Calculated properties

InBP<sub>2</sub> in #160; DFT (PBEsol); lattice constant a 3.625 Å; lattice constant c 18.80 Å; density 4.368 g/cm³; mean distance to the nearest neighbour 2.117 Å; shortest distance between two atoms 1.933 Å
BaAu<sub>2</sub>PbO<sub>4</sub> in #12; DFT (PBE); lattice constant a 12.43 Å; lattice constant b 3.806 Å; lattice constant c 6.951 Å; density 8.236 g/cm³; mean distance to the nearest neighbour 2.105 Å; β of the conventional cell 100.2 °
SrInAs in #156, substitutional sodium impurity at the strontium site, Na doping level: 11.1%; DFT (PBEsol); lattice constant a 4.260 Å; lattice constant c 5.489 Å; mean distance from the doped site to its 3 nearest neighbours 3.058 Å; change in volume per atom -1.149 %
TaNbC<sub>2</sub> in #156, substitutional scandium impurity at the tantalum site, on 1 of 9 sublattice sites; DFT (PBE); lattice constant a 3.068 Å; lattice constant c 5.748 Å; mean distance from the doped site to its 6 nearest neighbours 2.370 Å; change in volume per atom 0.712 %
InGaSeTe in #160, substitutional antimony impurity at the tellurium site, on 1 of 7 sublattice sites; r²SCAN+D3(BJ); lattice constant a 4.070 Å; lattice constant c 24.79 Å; mean distance from the doped site to its 3 nearest neighbours 2.609 Å; change in volume per atom -1.036 %
SiGe in #44, -1% (001) epitaxial strain, {100} in tetragonal indexing; DFT (PBEsol); lattice constant a 3.877 Å; lattice constant b 6.706 Å; lattice constant c 6.868 Å
tetragonal potassium tetrachloroplatinate in P4/mmm, tetragonal, selenium substituting for chlorine, site fraction 1/16; DFT (PBE); lattice constant a 7.159 Å; lattice constant c 4.212 Å; mean distance from the doped site to its nearest neighbour 2.356 Å; change in volume per atom 1.437 %
layered perovskite Sr<sub>2</sub>VO<sub>4</sub>, substitutional iron impurity at the vanadium site, on 1 of 5 sublattice sites; r2SCAN meta-GGA; lattice constant a 3.821 Å; lattice constant c 12.62 Å; mean distance from the doped site to its 6 nearest neighbours 2.003 Å; change in volume per atom 0.752 %